Simulation summary

Q: What does rev-vdW-DF2 give for Mg(C$_5$H$_5$)$_2$ in the solid state (molecular crystal, space group P21/c, Z = 2 in the primitive cell, hypothetical structure based on the Fe analogue)?
A: The density is 1.245 g cm⁻³, the unique-axis length is 8.179 Å and the lowest non-acoustic phonon frequency at the Gamma point is 37 cm⁻¹.

Q: What does r2SCAN+rVV10 give for Hf$_{0.5}$Zr$_{0.5}$O$_2$ in space group Pca2₁ (No. 29) ((001) film, equibiaxial strain +3%, one SQS realization, cell contents Hf$_{16}$Zr$_{16}$O$_{64}$)?
A: The density is 7.923 g cm⁻³ and the effective frequency of the polar phonons is 274 cm⁻¹.

Task: estimate the r2SCAN+rVV10 result for monoclinic (P21/c) Hf0.5Zr0.5O2 with Te on 6.25% of the cation sites (stress-free, one quasi-random Hf15Zr15Te2O64 cell).
Answer: density 7.875 g cm⁻³ and effective frequency of the polar phonons 339 cm⁻¹

Q: What does r2SCAN+rVV10 give for Hf$_{0.5}$Zr$_{0.5}$O$_2$ with the monoclinic P21/c structure, Y acceptors on 12.5% of the cation sublattice, O-site vacancies (3.12%) providing charge compensation (lattice-matched to the polar phase's (001) plane under +2% biaxial strain, own minimum-energy orientation, cation disorder from a single Hf$_{14}$Zr$_{14}$Y$_4$O$_{62}$ SQS)?
A: The density is 7.506 g cm⁻³ and the effective frequency of the polar phonons is 337 cm⁻¹.

Q: What does r2SCAN+rVV10 give for aluminum-doped tetragonal HfO$_2$ (space group P42/nmc) with Al on 12.5% of its cation sites and compensating vacancies on 3.12% of its O sites (lattice-matched to the polar phase's (001) plane under -2% biaxial strain, own minimum-energy orientation, cation disorder from a single Hf$_{28}$Al$_4$O$_{62}$ SQS) (remark: the tetragonal cell is distorted, and is tetragonal only on average)?
A: The density is 9.674 g cm⁻³ and the effective frequency of the polar phonons is 252 cm⁻¹.

Q: What does r2SCAN+rVV10 give for P21/c Hf$_{0.5}$Zr$_{0.5}$O$_2$ with 3.12% of the cations replaced by Ti (zero stress, one Zr$_{16}$Hf$_{15}$TiO$_{64}$ special quasirandom structure (SQS))?
A: The density is 7.838 g cm⁻³ and the effective frequency of the polar phonons is 345 cm⁻¹.

Task: estimate the r2SCAN+rVV10 result for monoclinic (P21/c) ZrO2 with Al on 6.25% of the cation sites, Gd on 6.25% of the cation sites and compensating vacancies on 3.12% of the O sites (stress-free, one quasi-random Zr28Al2Gd2O62 cell).
Answer: density 5.797 g cm⁻³ and effective frequency of the polar phonons 336 cm⁻¹

Task: estimate the rev-vdW-DF2 result for solid Zr(C17H33N2Si2)(Me) (C17H33N2Si2 has SMILES CC(C)(C)[N-][Si](C)(C)c1ccc[c-]1[Si](C)(C)[N-]C(C)(C)C) (molecular crystal, space group P21/c, Z = 4 in the primitive cell).
Answer: density 1.320 g cm⁻³ and unique-axis length 12.909 Å

Task: estimate the r2SCAN+rVV10 result for scandium-doped ZrO$_2$ in the polar Pca2_1 phase, Sc on 6.25% of cation sites with compensating V_O on 1.56% of O sites ((001) film, equibiaxial strain -1%, one SQS realization, cell contents Zr$_{30}$Sc$_2$O$_{63}$).
Answer: density 5.951 g cm⁻³ and effective frequency of the polar phonons 313 cm⁻¹

Task: estimate the r2SCAN+rVV10 result for Hf$_{0.5}$Zr$_{0.5}$O$_2$ with the monoclinic P21/c structure, Ca acceptors on 3.12% of the cation sublattice, O-site vacancies (1.56%) providing charge compensation (lattice-matched to the polar phase's (111) plane under +1% biaxial strain, own minimum-energy orientation, cation disorder from a single Zr$_{16}$Hf$_{15}$CaO$_{63}$ SQS).
Answer: density 8.082 g cm⁻³ and effective frequency of the polar phonons 340 cm⁻¹

Q: What does r2SCAN+rVV10 give for wurtzite BeO alloyed with Mg at 41.7% of the cation sites (zero stress, one Be$_{28}$Mg$_{20}$O$_{48}$ special quasirandom structure (SQS))?
A: The density is 2.986 g cm⁻³, the effective frequency of polar phonons polarized perpendicular to c is 496 cm⁻¹ and the ω$_{eff}$,∥ of the polar phonons (∥ c) is 478 cm⁻¹.

Task: estimate the PBEsol result for amorphous solid Cu$_{65}$N$_{35}$ (liquid-quenched) (remark: some light atoms bonded to each other; partly a metal with trapped N2 molecules; its elements have begun to separate, so it may depend on the cell's size; not fully relaxed; a learned potential made the glass).
Answer: density 5.80 g cm⁻³

Q: What does PBEsol give for silicon atoms randomly occupying titanium lattice sites in TiSi in Pnma, #62 (12.0 defects per 100 lattice sites, i.e. 24% of the Ti sublattice) (remark: the lattice partly rebuilt itself on relaxing)?
A: The density is 4.00 g cm⁻³ and the volume change relative to the perfect crystal with the same number of lattice sites (uncertainty at least 0.5 percentage points) is 1.8 %.

Task: estimate the r2SCAN+rVV10 result for m-Hf$_{0.25}$Zr$_{0.75}$O$_2$ (space group P21/c) with uncompensated oxygen vacancies at 1.56% of oxygen sites (zero stress, one Zr$_{24}$Hf$_8$O$_{63}$ special quasirandom structure (SQS)).
Answer: density 6.907 g cm⁻³ and effective frequency of the polar phonons 351 cm⁻¹

Q: What does r2SCAN+rVV10 give for HfO$_2$ with the monoclinic P21/c structure, Ba acceptors on 3.12% of the cation sublattice, O-site vacancies (1.56%) providing charge compensation (lattice-matched to the polar phase's (111) plane under +2% biaxial strain, own minimum-energy orientation, cation disorder from a single Hf$_{31}$BaO$_{63}$ SQS)?
A: The density is 10.358 g cm⁻³ and the effective frequency of the polar phonons is 333 cm⁻¹.

Q: What does r2SCAN+rVV10 give for P21/c HfO$_2$ with 6.25% of the cations replaced by Sn (lattice-matched to the polar phase's (111) plane under -2% biaxial strain, own minimum-energy orientation, cation disorder from a single Hf$_{30}$Sn$_2$O$_{64}$ SQS) (remark: the monoclinic phase is strongly distorted)?
A: The density is 10.056 g cm⁻³ and the effective frequency of the polar phonons is 315 cm⁻¹.